According to DFT-r2SCAN, the (031) surface of Ir3Mo2B5 [Imm2] (half a plane of B termination above Mo) has a WF of 4.6 eV. At the DFT-r2SCAN level, the (021) surface of Rh5RuY6 [Cmmm] (half a plane of Rh termination above Y, Rh, Y and Ru) shows a WF of 3.2 eV. According to DFT-r2SCAN, the (100) surface of VWMo2 [Fm-3m] (ending in half a plane of Mo over VW) has a WF of 3.6 eV. According to DFT-r2SCAN, the (110) surface of In11Ni6Pr5 [Cmmm] (In termination above Pr and Ni) has a WF of 3.5 eV. According to DFT-r2SCAN, the (10-10) surface of Ru7Mo [P-6m2] (2 Ru termination above MoRu) has a WF of 4.7 eV. At the DFT-r2SCAN level, the (001) surface of NiTa4P [P4/mcc] (half a plane of NiP termination above 4 Ta) shows a WF of 4.4 eV. According to DFT-r2SCAN, the (21-31) surface of Ni2In-type InCu2 (Cu termination above In) has a WF of 4.4 eV. According to DFT-r2SCAN, the (10-11) surface of Mg17Sr2 [P6_3/mmc] (3 Mg termination above Sr) has a WF of 3.5 eV. According to DFT-r2SCAN, the (101) surface of Ni2O5P [I4_1/amd] (half a plane of O termination above 3 O) has a WF of 8.1 eV. At the DFT-r2SCAN level, the (001) surface of MnSi4P4 [P1] (Si termination above P, Si and P) shows a WF of 4.8 eV. According to DFT-r2SCAN, the (001) surface of Ta5B6 [Cmmm] (ending in Ta2B4 over Ta3B2) has a WF of 4.6 eV. According to DFT-r2SCAN, the (110) surface of Al2GaCo3 [P4/mmm] (Al2GaCo3 termination above Al2GaCo3) has a WF of 4.7 eV. At the DFT-r2SCAN level, the (100) surface of Sn2ZnTm [P4/nmm] (Sn2ZnTm termination above Sn2ZnTm) shows a WF of 4.0 eV. At the DFT-r2SCAN level, the (103) surface of IrMnCaGe2 [I-4m2] (Ir termination above Ge) shows a WF of 4.5 eV. According to r²SCAN+rVV10, the (11-2) surface of Ba3Mg2Sb4 [C2/m] (ending in Mg over Sb) has a WF of 3.8 eV. According to DFT-r2SCAN, the (111) surface of Tb4PtGa12 [Im-3m] (ending in 3 Ga over Tb4Ga6) has a WF of 4.1 eV.